Computed values

[optB88-vdW//rev-vdW-DF2] reaction Rh(hfac)(CO)2* → Rh(CF3C(O)CC(CF3)O)(CO)2* + H* on Rh(111) precovered with 11.4 Al per nm², 1.57 nm² cell, hfac: hexafluoroacetylacetonate (remark: the same calculation in rev-vdW-DF2 missed its lab check on clean surfaces' barriers; the surface itself rearranges; it may split as it lands; the layer has a lower arrangement that the search missed; the layer rearranges into a higher form than its reference, and a lower one may exist; the search may have missed a lower arrangement of the layer): forward activation barrier from the adsorbed reactant = 2.32 eV
[optB88-vdW//rev-vdW-DF2] dissociation of adsorbed CH3OH into adsorbed CH2OH and H on Cl-precovered Mo(110) (5.3 Cl atoms per nm²), slab area 1.12 × 10⁻¹⁴ cm² per cell (remark: the same calculation in rev-vdW-DF2 missed its lab check on clean surfaces' barriers; the barrier may be too high, as the path starts above the reactants' lowest state): forward activation barrier from the adsorbed reactant = 1.08 eV, ETS(covered) − ETS(clean), both relative to the gas phase = 0.41 eV
[RPBE//rev-vdW-DF2] Zn(C2H5)2(ads) → Zn(C2H5)(ads) + C2H5(ads) on Cl-covered Ir(111), initial Cl coverage 6.8 atoms nm⁻², slab area 1.03 × 10⁻¹⁴ cm² per cell (remark: an adsorbed state may be short-lived; it may split as it lands; the saddle is mainly another motion than the bond's breaking; the reactant is unbound in this method, so this means little): forward activation barrier from the adsorbed reactant = 0.11 eV